First-principles data

- gas-phase dissociative electron attachment e⁻ + AlEtCl2 → AlCl2 + C2H5⁻: CCSD(T)//ωB97X-D3(BJ) (remark: not checked against measurements) minimum energy thermochemically required for the reaction at 0 K 3.58 eV
- the gas-phase dissociative ionization e⁻ + SiH2(OH) → SiH2 + OH⁺ + 2 e⁻: ωB97M-V//ωB97X-D3(BJ) (remark: not checked against measurements) minimum energy thermochemically required for the reaction at 0 K 17.10 eV
- reaction HfCl3(NH3)(g) + e⁻ → HfCl2(NH3)⁺(g) + Cl(g) + 2e⁻: r2SCAN-D4//ωB97X-D3(BJ) (remark: not checked against measurements) minimum energy thermochemically required for the reaction at 0 K 11.16 eV
- the gas-phase dissociative electron attachment e⁻ + TaCl2(OMe) → TaCl2⁻ + OCH3: PBE0-D3(BJ)//ωB97X-D3(BJ) (remark: not checked against measurements; a ground state's spin is unsure) minimum energy thermochemically required for the reaction at 0 K 3.48 eV
- reaction TaF3(OH)(g) + e⁻ → TaF2(OH)⁺(g) + F⁻(g) + e⁻: B2GP-PLYP-D3(BJ)//ωB97X-D3(BJ) (remark: not checked against measurements) minimum energy thermochemically required for the reaction at 0 K 9.84 eV
- gas-phase ion-pair formation e⁻ + TaO(OMe)3 → Ta(OMe)3⁺ + O⁻ + e⁻: PBE0-D3(BJ)//ωB97X-D3(BJ) (remark: not checked against measurements) minimum energy thermochemically required for the reaction at 0 K 12.07 eV
- gas-phase dissociative electron attachment e⁻ + GaCl3(OMe2) → GaCl2(OMe2)⁻ (as loosely held pieces) + Cl: ωB97M-V//ωB97X-D3(BJ) (remark: not checked against measurements) minimum energy thermochemically required for the reaction at 0 K 1.77 eV
- gas-phase dissociative electron attachment e⁻ + iPr-amd → (CH3)2CHNC(CH3)NC(CH3)2 + H⁻, parent molecule: the neutral radical of the N,N'-diisopropylacetamidinato ligand: r2SCAN-D4//ωB97X-D3(BJ) (remark: not checked against measurements) minimum energy thermochemically required for the reaction at 0 K 0.78 eV